| crystal | system | method | remark | result |
|---|---|---|---|---|
| interstitial O near the interface of a-SiO₂ on a-InGaZnO₄ (interface model 2) | 6.3 Å into the amorphous InGaZnO4 from interface 2, bonded to 1 Ga + 1 In + 1 Zn at charge +2, bonded to 1 Ga + 1 In + 1 Zn at charge -2 | HISS | one site in one model; the defect moves or rebonds away from this site; the same calculation in HSE06 missed its lab check | trap energy ET − EV for the +1/0 transition, with respect to the a-InGaZnO₄ valence band 1.57 eV |
| oxygen interstitial close to the amorphous HfO₂/amorphous InGaZnO₄ interface | depth of 4.5 Å in amorphous InGaZnO₄ from interface 2, 2 O neighbor(s) in charge state +2, 1 In and 2 Zn neighbor(s) in charge state -2 | HISS | one site in one model; the glass itself may hold the carrier; not converged with the cell's size; the same calculation in HSE06 missed its lab check | trap energy ET − EV for the +2/+1 transition, with respect to the a-InGaZnO₄ valence band 0.93 eV |
| C_O + H near the interface of amorphous Al₂O₃ on amorphous InGaZnO₄ | 3.5 Å from interface 2 on the amorphous InGaZnO₄ side | HSE06 hybrid DFT | one site in one model; one charge is only metastable; the glass itself may hold the carrier; the passivant doesn't stay bonded at the defect; includes a wider rearrangement of the stack; an unsure charge correction; this method missed its lab check | trap energy ET − EV for the +5/+1 transition, with respect to the a-InGaZnO₄ valence band 2.70 eV |